{"compound": "Sb₂SeTe₂", "space_group": "P2₁/m, No. 11", "system": "neutral Se vacancy, 40-atom supercell, referenced to the pure elements", "method": "PET-OMat-S+D3(BJ) (machine-learned potential)", "defect formation enthalpy ΔHf [eV]": 1.50}